Calculated properties

Crystal, Space group, Functional, D(E) averaged from about 0.2 eV below to about 0.2 eV above E_F [states/eV per atom], Mean Fermi speed [10⁵ m/s], Shear modulus (VRH average) [GPa], Young's modulus (Voigt–Reuss–Hill average) [GPa], Orientationally averaged unscreened plasma frequency [eV], ρ_0λ averaged over transport directions [10⁻¹⁶ Ω m²]
HfRhPt, Imm2, GGA-PBEsol, 0.917, 2.963, 64.30, 175.1, 4.415, 11.50